Simulation summary

Task: estimate the r2SCAN meta-GGA result for orthorhombic TiCrSi$_4$ [F222, no. 22].
Answer: magnetic moment per atom 0.00 μ_B/atom